Crystal	Case	Theory	Result
isolated neutral Li–B atom pair	lowest of the calculated electronic states	scalar-relativistic r²SCAN	highest occupied one-electron energy level at an internuclear separation of 1.2 Å -5.02 eV; highest occupied one-electron energy level at an internuclear separation of 1.3 Å -4.67 eV; highest occupied one-electron energy level at an internuclear separation of 1.4 Å -4.38 eV; highest occupied one-electron energy level at an internuclear separation of 1.5 Å -4.16 eV; highest occupied one-electron energy level at an internuclear separation of 1.6 Å -3.97 eV; highest occupied one-electron energy level at an internuclear separation of 1.8 Å -3.53 eV
isolated neutral Na–Ge atom pair	lowest of the calculated electronic states	scalar-relativistic r²SCAN	highest occupied one-electron energy level at an internuclear separation of 1.6 Å -3.93 eV; highest occupied one-electron energy level at an internuclear separation of 1.8 Å -4.03 eV; highest occupied one-electron energy level at an internuclear separation of 2 Å -4.16 eV; highest occupied one-electron energy level at an internuclear separation of 2.2 Å -4.01 eV; highest occupied one-electron energy level at an internuclear separation of 2.4 Å -3.82 eV
isolated neutral Ge–Kr atom pair	lowest of the calculated electronic states	scalar-relativistic r²SCAN	highest occupied one-electron energy level at an internuclear separation of 1.2 Å -3.32 eV; highest occupied one-electron energy level at an internuclear separation of 1.3 Å -3.39 eV; highest occupied one-electron energy level at an internuclear separation of 1.4 Å -3.46 eV; highest occupied one-electron energy level at an internuclear separation of 1.5 Å -3.53 eV; highest occupied one-electron energy level at an internuclear separation of 1.6 Å -3.61 eV; highest occupied one-electron energy level at an internuclear separation of 1.8 Å -3.76 eV
isolated neutral Ca–Fe atom pair	lowest of the calculated electronic states	scalar-relativistic r²SCAN	highest occupied one-electron energy level at an internuclear separation of 0.2 Å -3.73 eV; highest occupied one-electron energy level at an internuclear separation of 0.25 Å -3.18 eV; highest occupied one-electron energy level at an internuclear separation of 0.3 Å -4.14 eV; highest occupied one-electron energy level at an internuclear separation of 0.35 Å -3.87 eV; highest occupied one-electron energy level at an internuclear separation of 0.4 Å -3.60 eV; highest occupied one-electron energy level at an internuclear separation of 0.45 Å -3.35 eV
isolated neutral Ti–Hg atom pair	lowest of the calculated electronic states	scalar-relativistic r²SCAN	highest occupied one-electron energy level at an internuclear separation of 1.3 Å -3.68 eV; highest occupied one-electron energy level at an internuclear separation of 1.4 Å -3.53 eV; highest occupied one-electron energy level at an internuclear separation of 1.5 Å -4.13 eV; highest occupied one-electron energy level at an internuclear separation of 1.6 Å -3.94 eV; highest occupied one-electron energy level at an internuclear separation of 1.8 Å -3.79 eV; highest occupied one-electron energy level at an internuclear separation of 2 Å -3.74 eV
isolated neutral Mg–Ru atom pair	lowest of the calculated electronic states	scalar-relativistic r²SCAN	highest occupied one-electron energy level at an internuclear separation of 1.8 Å -3.62 eV; highest occupied one-electron energy level at an internuclear separation of 2 Å -3.29 eV; highest occupied one-electron energy level at an internuclear separation of 2.2 Å -3.10 eV; highest occupied one-electron energy level at an internuclear separation of 2.4 Å -3.94 eV
isolated neutral Ar–Br atom pair	lowest of the calculated electronic states	scalar-relativistic r²SCAN	highest occupied one-electron energy level at an internuclear separation of 3 Å -7.57 eV
an isolated pair of neutral Cs and Bi atoms	lowest electronic state found	scalar-relativistic r²SCAN	highest occupied one-electron energy level at an internuclear separation of 0.4 Å -5.27 eV; highest occupied one-electron energy level at an internuclear separation of 0.45 Å -4.46 eV; highest occupied one-electron energy level at an internuclear separation of 0.5 Å -4.61 eV; highest occupied one-electron energy level at an internuclear separation of 0.6 Å -4.76 eV; highest occupied one-electron energy level at an internuclear separation of 0.7 Å -2.81 eV; highest occupied one-electron energy level at an internuclear separation of 0.8 Å -3.44 eV
an isolated pair of neutral S and Ir atoms	lowest electronic state found	scalar-relativistic r²SCAN	highest occupied one-electron energy level at an internuclear separation of 0.7 Å -6.36 eV; highest occupied one-electron energy level at an internuclear separation of 0.8 Å -5.40 eV; highest occupied one-electron energy level at an internuclear separation of 0.9 Å -4.70 eV; highest occupied one-electron energy level at an internuclear separation of 1 Å -5.59 eV; highest occupied one-electron energy level at an internuclear separation of 1.1 Å -5.13 eV; highest occupied one-electron energy level at an internuclear separation of 1.2 Å -4.61 eV
isolated neutral Al–I atom pair	lowest of the calculated electronic states	scalar-relativistic r²SCAN	highest occupied one-electron energy level at an internuclear separation of 0.25 Å -4.50 eV; highest occupied one-electron energy level at an internuclear separation of 0.3 Å -5.33 eV; highest occupied one-electron energy level at an internuclear separation of 0.35 Å -1.71 eV; highest occupied one-electron energy level at an internuclear separation of 0.4 Å -1.78 eV; highest occupied one-electron energy level at an internuclear separation of 0.45 Å -2.20 eV; highest occupied one-electron energy level at an internuclear separation of 0.5 Å -2.44 eV
isolated neutral Kr–Ba atom pair	lowest of the calculated electronic states	scalar-relativistic r²SCAN	highest occupied one-electron energy level at an internuclear separation of 3.75 Å -3.07 eV; highest occupied one-electron energy level at an internuclear separation of 4 Å -3.12 eV
isolated neutral F–Kr atom pair	lowest of the calculated electronic states	scalar-relativistic r²SCAN	highest occupied one-electron energy level at an internuclear separation of 1.6 Å -5.07 eV; highest occupied one-electron energy level at an internuclear separation of 1.8 Å -6.81 eV; highest occupied one-electron energy level at an internuclear separation of 2 Å -8.24 eV; highest occupied one-electron energy level at an internuclear separation of 2.2 Å -9.19 eV; highest occupied one-electron energy level at an internuclear separation of 2.4 Å -9.50 eV
an isolated pair of neutral Br and Os atoms	lowest electronic state found	scalar-relativistic r²SCAN	highest occupied one-electron energy level at an internuclear separation of 1.4 Å -4.28 eV; highest occupied one-electron energy level at an internuclear separation of 1.5 Å -4.92 eV; highest occupied one-electron energy level at an internuclear separation of 1.6 Å -5.05 eV; highest occupied one-electron energy level at an internuclear separation of 1.8 Å -4.96 eV; highest occupied one-electron energy level at an internuclear separation of 2 Å -4.87 eV; highest occupied one-electron energy level at an internuclear separation of 2.2 Å -4.93 eV
homonuclear pair of neutral mercury atoms in isolation	lowest of the calculated electronic states	scalar-relativistic r²SCAN	highest occupied one-electron energy level at an internuclear separation of 2.8 Å -5.93 eV; highest occupied one-electron energy level at an internuclear separation of 3 Å -6.12 eV
isolated neutral Al–Sr atom pair	lowest of the calculated electronic states	scalar-relativistic r²SCAN	highest occupied one-electron energy level at an internuclear separation of 1.1 Å -2.89 eV; highest occupied one-electron energy level at an internuclear separation of 1.2 Å -2.68 eV; highest occupied one-electron energy level at an internuclear separation of 1.3 Å -2.70 eV; highest occupied one-electron energy level at an internuclear separation of 1.4 Å -2.72 eV; highest occupied one-electron energy level at an internuclear separation of 1.5 Å -2.72 eV; highest occupied one-electron energy level at an internuclear separation of 1.6 Å -2.67 eV
an isolated pair of neutral O and Pb atoms	lowest electronic state found	scalar-relativistic r²SCAN	highest occupied one-electron energy level at an internuclear separation of 1.1 Å -2.87 eV; highest occupied one-electron energy level at an internuclear separation of 1.2 Å -3.55 eV; highest occupied one-electron energy level at an internuclear separation of 1.3 Å -4.38 eV; highest occupied one-electron energy level at an internuclear separation of 1.4 Å -5.09 eV; highest occupied one-electron energy level at an internuclear separation of 1.5 Å -5.62 eV; highest occupied one-electron energy level at an internuclear separation of 1.6 Å -6.00 eV
isolated neutral C–Ba atom pair	lowest of the calculated electronic states	scalar-relativistic r²SCAN	highest occupied one-electron energy level at an internuclear separation of 1 Å -5.08 eV; highest occupied one-electron energy level at an internuclear separation of 1.1 Å -5.13 eV; highest occupied one-electron energy level at an internuclear separation of 1.2 Å -5.03 eV; highest occupied one-electron energy level at an internuclear separation of 1.3 Å -4.76 eV; highest occupied one-electron energy level at an internuclear separation of 1.4 Å -4.43 eV; highest occupied one-electron energy level at an internuclear separation of 1.5 Å -4.11 eV
isolated neutral Sc–Sr atom pair	lowest of the calculated electronic states	scalar-relativistic r²SCAN	highest occupied one-electron energy level at an internuclear separation of 1.2 Å -3.39 eV; highest occupied one-electron energy level at an internuclear separation of 1.3 Å -3.32 eV; highest occupied one-electron energy level at an internuclear separation of 1.4 Å -3.01 eV; highest occupied one-electron energy level at an internuclear separation of 1.5 Å -2.64 eV; highest occupied one-electron energy level at an internuclear separation of 1.6 Å -2.38 eV; highest occupied one-electron energy level at an internuclear separation of 1.8 Å -2.16 eV
isolated neutral Cu–I atom pair	lowest of the calculated electronic states	scalar-relativistic r²SCAN	highest occupied one-electron energy level at an internuclear separation of 0.3 Å -2.47 eV; highest occupied one-electron energy level at an internuclear separation of 0.35 Å -4.05 eV; highest occupied one-electron energy level at an internuclear separation of 0.4 Å -4.75 eV; highest occupied one-electron energy level at an internuclear separation of 0.45 Å -1.61 eV; highest occupied one-electron energy level at an internuclear separation of 0.5 Å -3.17 eV; highest occupied one-electron energy level at an internuclear separation of 0.6 Å -1.96 eV
isolated neutral Se–I atom pair	lowest of the calculated electronic states	scalar-relativistic r²SCAN	highest occupied one-electron energy level at an internuclear separation of 2.2 Å -5.23 eV; highest occupied one-electron energy level at an internuclear separation of 2.4 Å -5.56 eV
isolated neutral Lu–Bi atom pair	lowest of the calculated electronic states	scalar-relativistic r²SCAN	highest occupied one-electron energy level at an internuclear separation of 1 Å -4.42 eV; highest occupied one-electron energy level at an internuclear separation of 1.1 Å -3.90 eV; highest occupied one-electron energy level at an internuclear separation of 1.2 Å -4.66 eV; highest occupied one-electron energy level at an internuclear separation of 1.3 Å -4.59 eV; highest occupied one-electron energy level at an internuclear separation of 1.4 Å -3.99 eV; highest occupied one-electron energy level at an internuclear separation of 1.5 Å -4.54 eV
isolated neutral As–Se atom pair	lowest of the calculated electronic states	scalar-relativistic r²SCAN	highest occupied one-electron energy level at an internuclear separation of 2 Å -4.48 eV
isolated neutral Ga–Ag atom pair	lowest of the calculated electronic states	scalar-relativistic r²SCAN	highest occupied one-electron energy level at an internuclear separation of 1.3 Å -4.05 eV; highest occupied one-electron energy level at an internuclear separation of 1.4 Å -4.13 eV; highest occupied one-electron energy level at an internuclear separation of 1.5 Å -4.22 eV; highest occupied one-electron energy level at an internuclear separation of 1.6 Å -4.30 eV; highest occupied one-electron energy level at an internuclear separation of 1.8 Å -4.41 eV; highest occupied one-electron energy level at an internuclear separation of 2 Å -4.48 eV
isolated neutral Ca–Mn atom pair	lowest of the calculated electronic states	scalar-relativistic r²SCAN	highest occupied one-electron energy level at an internuclear separation of 0.5 Å -2.20 eV; highest occupied one-electron energy level at an internuclear separation of 0.6 Å -3.24 eV; highest occupied one-electron energy level at an internuclear separation of 0.7 Å -3.43 eV; highest occupied one-electron energy level at an internuclear separation of 0.8 Å -3.83 eV; highest occupied one-electron energy level at an internuclear separation of 0.9 Å -5.53 eV; highest occupied one-electron energy level at an internuclear separation of 1 Å -5.20 eV
homonuclear pair of neutral molybdenum atoms in isolation	lowest of the calculated electronic states	scalar-relativistic r²SCAN	highest occupied one-electron energy level at an internuclear separation of 0.3 Å -3.15 eV; highest occupied one-electron energy level at an internuclear separation of 0.35 Å -3.21 eV; highest occupied one-electron energy level at an internuclear separation of 0.4 Å -3.09 eV; highest occupied one-electron energy level at an internuclear separation of 0.45 Å -3.08 eV; highest occupied one-electron energy level at an internuclear separation of 0.5 Å -3.11 eV; highest occupied one-electron energy level at an internuclear separation of 0.6 Å -2.88 eV
isolated neutral Zn–Kr atom pair	lowest of the calculated electronic states	scalar-relativistic r²SCAN	highest occupied one-electron energy level at an internuclear separation of 0.25 Å -2.69 eV; highest occupied one-electron energy level at an internuclear separation of 0.3 Å -3.29 eV; highest occupied one-electron energy level at an internuclear separation of 0.35 Å -4.07 eV; highest occupied one-electron energy level at an internuclear separation of 0.4 Å -5.63 eV; highest occupied one-electron energy level at an internuclear separation of 0.45 Å -4.21 eV; highest occupied one-electron energy level at an internuclear separation of 0.5 Å -3.54 eV
isolated neutral P–Nb atom pair	lowest of the calculated electronic states	scalar-relativistic r²SCAN	highest occupied one-electron energy level at an internuclear separation of 1.1 Å -2.94 eV; highest occupied one-electron energy level at an internuclear separation of 1.2 Å -3.61 eV; highest occupied one-electron energy level at an internuclear separation of 1.3 Å -3.56 eV; highest occupied one-electron energy level at an internuclear separation of 1.4 Å -3.97 eV; highest occupied one-electron energy level at an internuclear separation of 1.5 Å -3.97 eV; highest occupied one-electron energy level at an internuclear separation of 1.6 Å -4.23 eV
an isolated pair of neutral C and O atoms	lowest electronic state found	scalar-relativistic r²SCAN	highest occupied one-electron energy level at an internuclear separation of 0.6 Å -7.61 eV; highest occupied one-electron energy level at an internuclear separation of 0.7 Å -8.07 eV; highest occupied one-electron energy level at an internuclear separation of 0.8 Å -8.47 eV; highest occupied one-electron energy level at an internuclear separation of 0.9 Å -8.82 eV; highest occupied one-electron energy level at an internuclear separation of 1 Å -9.13 eV
isolated neutral F–Os atom pair	lowest of the calculated electronic states	scalar-relativistic r²SCAN	highest occupied one-electron energy level at an internuclear separation of 1.1 Å -3.21 eV; highest occupied one-electron energy level at an internuclear separation of 1.2 Å -3.83 eV; highest occupied one-electron energy level at an internuclear separation of 1.3 Å -4.58 eV; highest occupied one-electron energy level at an internuclear separation of 1.4 Å -5.24 eV; highest occupied one-electron energy level at an internuclear separation of 1.5 Å -5.31 eV; highest occupied one-electron energy level at an internuclear separation of 1.6 Å -5.38 eV
isolated neutral Si–Ni atom pair	lowest of the calculated electronic states	scalar-relativistic r²SCAN	highest occupied one-electron energy level at an internuclear separation of 1.1 Å -4.55 eV; highest occupied one-electron energy level at an internuclear separation of 1.2 Å -4.27 eV; highest occupied one-electron energy level at an internuclear separation of 1.3 Å -4.09 eV; highest occupied one-electron energy level at an internuclear separation of 1.4 Å -4.52 eV; highest occupied one-electron energy level at an internuclear separation of 1.5 Å -4.63 eV; highest occupied one-electron energy level at an internuclear separation of 1.6 Å -4.71 eV
isolated neutral Si–Br atom pair	lowest of the calculated electronic states	scalar-relativistic r²SCAN	highest occupied one-electron energy level at an internuclear separation of 1.1 Å -2.43 eV; highest occupied one-electron energy level at an internuclear separation of 1.2 Å -2.47 eV; highest occupied one-electron energy level at an internuclear separation of 1.3 Å -2.58 eV; highest occupied one-electron energy level at an internuclear separation of 1.4 Å -2.74 eV; highest occupied one-electron energy level at an internuclear separation of 1.5 Å -2.93 eV; highest occupied one-electron energy level at an internuclear separation of 1.6 Å -3.14 eV
isolated neutral Ne–Cu atom pair	lowest of the calculated electronic states	scalar-relativistic r²SCAN	highest occupied one-electron energy level at an internuclear separation of 1 Å -2.66 eV; highest occupied one-electron energy level at an internuclear separation of 1.1 Å -3.10 eV; highest occupied one-electron energy level at an internuclear separation of 1.2 Å -3.44 eV; highest occupied one-electron energy level at an internuclear separation of 1.3 Å -3.70 eV; highest occupied one-electron energy level at an internuclear separation of 1.4 Å -3.91 eV; highest occupied one-electron energy level at an internuclear separation of 1.5 Å -4.08 eV